Computed values

MgZn3Se4 [P-43m], Ni substitutional on Zn (Ni_{Zn}), chemically ordered alloy; HSE06; nearest-neighbor Ni-Se distance (charge state 0) 2.43 Å; Δr(Ni) from the lattice site, q = 0 0.13 Å; nearest-neighbor Ni-Se distance (charge state -1) 2.43 Å; Δr(Ni) from the lattice site, q = -1 0.00 Å